Simulation summary

We ran HSE06+SOC on the Cd0.6875Mg0.3125S0.625Te0.375–GaSb heterointerface grown on ZnTe(110) and found that its hole barrier from the first layer into the second is -1.433 eV, its calculated first layer's gap is 1.678 eV and its calculated second layer's gap is 0.618 eV.

When BaZrO3/PbZrO3 on PbZrO3(001) is calculated with a dielectric-dependent hybrid+SOC, the hole barrier from the first layer into the second is -1.019 eV, the calculated first layer's gap is 5.262 eV and the calculated second layer's gap is 3.495 eV.

We ran a dielectric-dependent hybrid+SOC on the β-AlGa0.75In0.25O3–β-Al0.5In0.25Ga1.25O3 heterointerface grown on β-Ga2O3(001) (remark: this method failed a lab check: barrier for holes) and found that its hole barrier from the first layer into the second is -0.199 eV.

When the BiScO3–KTaO3 heterointerface grown on KTaO3(001) is calculated with a dielectric-dependent hybrid+SOC, the hole barrier from the first layer into the second is 0.837 eV, the calculated first layer's gap is 3.525 eV and the calculated second layer's gap is 3.775 eV.

When the PbTiO3–SrSnO3 heterointerface grown on SrSnO3(001) is calculated with a dielectric-dependent hybrid+SOC, the hole barrier from the first layer into the second is 1.813 eV, the calculated first layer's gap is 2.291 eV and the calculated second layer's gap is 4.281 eV.

When the Sn0.125Ge0.875–Cd0.1875Zn0.8125Se heterointerface grown on ZnSe0.8125Te0.1875(110) is calculated with HSE06+SOC, the hole barrier from the first layer into the second is 1.674 eV, the calculated first layer's gap is 0.306 eV and the calculated second layer's gap is 2.069 eV.

We ran HSE06+SOC on the ZnSe0.5625S0.4375–GaSb0.0625P0.9375 heterointerface grown on GaSb0.0625P0.9375(110) and found that its hole barrier from the first layer into the second is -0.837 eV, its calculated first layer's gap is 2.705 eV and its calculated second layer's gap is 1.971 eV.

We ran a dielectric-dependent hybrid+SOC on the BiIn0.5Sc0.5O3–Ca0.5Pb0.5Hf0.75Ti0.25O3 heterointerface grown on BiIn0.5Sc0.5O3(001) and found that its hole barrier from the first layer into the second is -0.262 eV, its calculated first layer's gap is 3.549 eV and its calculated second layer's gap is 3.345 eV.

We ran a dielectric-dependent hybrid+SOC on Ba0.5Sr0.5Zr0.25Ti0.75O3/PbTiO3 on SrTiO3(001) and found that its hole barrier from the first layer into the second is -1.208 eV, its calculated first layer's gap is 3.615 eV and its calculated second layer's gap is 2.410 eV.

We ran a dielectric-dependent hybrid+SOC on LaScO3/SrHf0.75Ge0.25O3 on SrHf0.75Ge0.25O3(001) and found that its hole barrier from the first layer into the second is 0.452 eV, its calculated first layer's gap is 6.185 eV and its calculated second layer's gap is 6.520 eV.

We ran a dielectric-dependent hybrid+SOC on the β-Ga1.5Al0.5O3–β-Al0.25In0.25Ga1.5O3 heterointerface grown on β-Ga2O3(001) (remark: this method failed a lab check: barrier for holes) and found that its hole barrier from the first layer into the second is -0.008 eV.

When the Sr0.5Pb0.5Sn0.25Ge0.75O3–SrGe0.75Hf0.25O3 heterointerface grown on SrGe0.75Hf0.25O3(001) is calculated with a dielectric-dependent hybrid+SOC, the hole barrier from the first layer into the second is 0.775 eV, the calculated first layer's gap is 1.961 eV and the calculated second layer's gap is 4.681 eV.